Calculated properties

CAM-B3LYP run on tetragonal Zr2La2O5Te2 (space group I4/mmm), pressurized to 12 GPa finished: calculated smallest direct gap = 3.976 eV
rev-vdW-DF2 run on K2Li2HfSe4 (space group C2/m) finished: volume = 24.2 Å³ per atom
PBEsol run on tetragonal HgGa3Ti4 (space group I4/mmm), lattice fixed to that of Ti4Cu3Hg (remark: without LO-TO splitting) finished: highest zone-center phonon = 346 cm⁻¹
r2SCAN run on monoclinic SnSc4O8 (space group C2/m) finished: electron effective mass = 0.76 electron masses
PBE0-1/3 run on trirutile Bi2MgO6 finished: calculated smallest direct gap = 2.397 eV; vs measured: optical gap 1.61 eV (diffuse reflectance)
r2SCAN run on triclinic AuCaF5 (space group P-1) finished: volume = 17.0 Å³ per atom
r2SCAN run on 2H-CuAlO2 (space group P63/mmc), at 4 GPa finished: lowest optical phonon at the zone centre (negative if imaginary) = 74.39 cm⁻¹, mean lattice thermal conductivity at 300 K = 75.48 W/(m K), lattice thermal conductivity across the c axis at 300 K = 68.97 W/(m K), lattice thermal conductivity along the c axis at 300 K = 88.50 W/(m K), mean lattice thermal conductivity at 300 K with a single isotope of each element = 76.72 W/(m K); vs measured: CuAlO2 (delafossite, R-3m) at ambient pressure: thermal conductivity 3.5 W/(m K) (298 K, bulk material)
r2SCAN run on trigonal Sn2AuPd3 (space group P-3m1) finished: resistivity times mean free path, ρλ (along c) = 15.67 10⁻¹⁶ Ω m²
SevenNet-l3i5 (machine-learned potential) run on cubic PtNi4Ti (space group F-43m) finished: longitudinal speed of sound in a polycrystal = 5.595 km/s, transverse speed of sound in a polycrystal = 2.806 km/s, elastic Debye temperature = 408.6 K
r2SCAN run on hexagonal PdCaO3 (space group P6_322) finished: formation energy = -1.64 eV per atom
PBEsol run on tetragonal Zn2Zr3Hf (space group P4mm) finished: volume = 19.5 Å³ per atom
PET-MAD-S 1.6 (machine-learned potential) run on tetragonal AlAuS2 (space group I-42d) finished: formation energy = -0.73 eV per atom
HSE06 run on VTiWSi6 (space group P2), on the lattice of ZrTiWSi6 finished: density of states within about 0.2 eV of the Fermi level = 0.311 states/eV per atom
HSE06 run on trigonal CaAl2SiSn (space group P3m1) finished: density of states within about 0.2 eV of the Fermi level = 0.125 states/eV per atom
HSE06 run on tetragonal YBaTe2F (space group P4/mmm) (remark: doubtful: it includes the strain energy of another functional's geometry) finished: formation energy = -2.49 eV per atom
vdW-DF-cx run on monoclinic B3AlN3As (space group Pm) finished: density of states within about 0.4 eV of the Fermi level = 0.151 states/eV per atom